First-principles data

Q: What does DFT (LDA) give for In5CuY (P4/mmm) (remark: doubtful: it includes the strain energy of another functional's geometry)?
A: The formation energy per atom is -0.27 eV/atom.

Q: What does DFT-PBEsol give for LiCa2O2Br (R-3m)?
A: The formation energy per atom is -2.44 eV/atom.

Q: What does mBEEF give for AlRhCaSi2 (I-4m2)?
A: The formation energy per atom is -0.69 eV/atom.

Q: What does DFT (LDA) give for NiCoBaAs2 (I-4m2) (remark: doubtful: it includes the strain energy of another functional's geometry)?
A: The formation energy per atom is -0.65 eV/atom.

Q: What does DFT-PBEsol give for Al2In2N3As (Cmm2)?
A: The formation energy per atom is -0.36 eV/atom.

Task: estimate the DFT (r2SCAN) result for CuSr2O3 (Immm).
Answer: formation energy per atom -2.31 eV/atom

Task: estimate the DFT-PBEsol result for OsYGe3 (I4mm).
Answer: formation energy per atom -0.44 eV/atom

Task: estimate the DFT-PBEsol result for NbHf3N4 (Pmm2).
Answer: formation energy per atom -1.44 eV/atom